Calculated properties

Task: estimate the MACE-MPA-0 (machine-learned potential) result for TaNb₂MoCo₈ (No. 115).
Answer: formation energy -0.13 eV per atom

Task: estimate the PET-OMat-S (machine-learned potential) result for K2GeBr6 (P21/c).
Answer: formation energy -1.21 eV per atom

Q: What does PET-OMAD-S (machine-learned potential) give for BaTiAg₂Sb₄ (No. 99)?
A: The lowest optical phonon at the zone centre (negative if imaginary) is 33.32 cm⁻¹.

Q: What does DFT (PBEsol) give for InGaN2 (Cm)?
A: The hole mass (harmonic mean over directions) is 0.161 m_e.

Q: What does DFT-LDA give for a sheet of In4TeSe2S (remark: doubtful)?
A: The ionization energy is 5.95 eV.

Task: estimate the PBE+D3(BJ) result for Al₃B₅N₄P₄ (No. 8) (-4.5% axial strain along [100] at fixed cross-section).
Answer: density of states within about 0.4 eV of the Fermi level 0.136 states/eV per atom, energy relative to the unstrained cell 13.03 meV/atom and uniaxial stress, positive in tension -7.971 GPa

Task: estimate the PBE+D3(BJ) result for HgZnSe₂ (No. 156).
Answer: bulk modulus 53 GPa

Task: estimate the r2SCAN meta-GGA result for 8H-silicon carbide (uniaxial strain ∥ [0001]: -4.5%).
Answer: electron effective mass 0.38 electron masses
Experimentally, unstrained SiC (phase not stated) has an electron mass of 0.6 m_e.

Task: estimate the DFT (PBEsol) result for ZnN₂O₆ (No. 205) ((110) in-plane biaxial strain of -4.5%).
Answer: volume 11.2 Å³ per atom

Task: estimate the DFT (PBEsol) result for Sn₂Ge₂SeS₂Te (No. 6) (ordered Pm structure with 44% unlike-atom pairs).
Answer: energy relative to the Pm order with 67% unlike pairs -2.295 meV/atom

Q: What does optB86b-vdW give for an isolated sheet of HfPt₃Se₈ (in-plane εxx = εyy = +2.4%)?
A: The calculated smallest direct gap is 0.970 eV.

Q: What does DFT (PBEsol) give for silver sulfide bromide (No. 155) (remark: doubtful)?
A: The mean electronic relative permittivity is 8.030 and the long-wavelength refractive index (mean over directions) is 2.834.

Q: What does HSE06 hybrid DFT give for Al₃GaAs₄ (No. 215) (-2.25% (111) biaxial strain, out-of-plane dimension fixed)?
A: The calculated smallest direct gap is 1.956 eV.
Measurements on unstrained Ga0.25Al0.75As (alloy, F-43m) find a smallest direct gap of 2.42 eV (300 K, Schottky barrier photoresponse).

Task: estimate the DFT-LDA result for LaSb2As3 (P-6m2) (-0.75% biaxial strain in the (10-10) plane).
Answer: volume 25.1 Å³ per atom

Q: What does PET-OMat-S+D3(BJ) (machine-learned potential) give for In5GaP6 (P-4m2) (+1% uniaxial strain along [001])?
A: The volume is 24.7 Å³ per atom.

Q: What does GFN1-xTB (tight binding) give for In₃GaN₃As (No. 156) (remark: without LO-TO splitting)?
A: The highest zone-center phonon is 450 cm⁻¹.